Simulation summary

TaPd9Sn2 in No. 123 by DFT (r2SCAN) -> bulk elastic modulus 180 GPa
Mg3MoO6 in No. 146 by DFT (r2SCAN) -> modulus of rigidity (G) 81 GPa, elastic modulus (E) 207 GPa
Pd2PtCu in No. 65 by DFT (r2SCAN) -> magnetization M 0.00 μB per atom
Nb2VCo3 in P63/mmc by DFT (r2SCAN) -> maximum local magnetic moment 1.10 Bohr magnetons, μ0M 0.18 T, absolute value of the spin polarization at EF 19 %, E(lowest non-FM order) − E(FM) -8 meV per magnetic atom
ordered Sb2Te1.5S1.5 in No. 160 by perturbation theory (r2SCAN) -> high-frequency dielectric constant used as input to AMSET 23.8
CaNb2O4 in No. 57 by Boltzmann equation in r2SCAN -> off-diagonal share of the lattice thermal conductivity at room temperature from r2SCAN Boltzmann transport 1.34 %, max-to-min anisotropy ratio of the phonon thermal conductivity at room temperature from r²SCAN BTE calculations 3.01, lattice thermal conductivity along the least conductive direction at room temperature (BTE, r2SCAN) 11.41 W/(m·K), average phonon linewidth-to-frequency ratio at room temperature from the Boltzmann transport equation with r2SCAN 0.55 %, mean κ_lat at room temperature obtained by solving the phonon Boltzmann equation with r2SCAN force constants 25.95 W/(m·K), mean phonon thermal conductivity κph at room temperature and 50 nm grain size calculated with the r2SCAN functional 11.3 W/(m·K)
ZnMnF6 in No. 148 by DFT (r2SCAN) -> bulk elastic modulus 36 GPa
TaW4 in No. 87 by DFT (r2SCAN) -> bulk elastic modulus 296 GPa
Sr3B2N4 in No. 221 by strained cells' levels (r2SCAN, without spin-orbit coupling) -> deformation potential constant for holes 2.1 eV
YScO3 in Pnma by an optimally tuned hybrid (PBE-based, with a spin-orbit correction) -> calculated band gap indirectness (E_dir − Eg) from the optimally tuned hybrid 0.00 eV
Nb4SiC3 MAX phase by isotropic Eliashberg theory in r2SCAN -> superconducting critical temperature Tc from the isotropic Eliashberg equations 10.7 K
Cu2GaAlS4 in I-4 by Boltzmann equation in the hybrid HSE06 -> wave-like tunneling fraction of κL at room temperature from the Boltzmann transport equation with HSE06 1.65 %, κL,max/κL,min (HSE06, 300 K) 1.01, lowest principal lattice thermal conductivity κ_lat at room temperature with the HSE06 hybrid functional 6.90 W/(m·K), HSE06 average phonon linewidth-to-frequency ratio at room temperature 2.6 %, average lattice thermal conductivity at room temperature from the Boltzmann transport equation (HSE06) 6.92 W/(m·K)